Simulation summary

ordered FrAg₂CuTe₁.₅S₀.₅ (Cm) / PBEsol / average electron effective mass: 0.53 m0
NbMoAg₂Al₄ (Pmm2) / HSE06 / N(E) within ~0.4 eV of EF: 0.515 states/eV per atom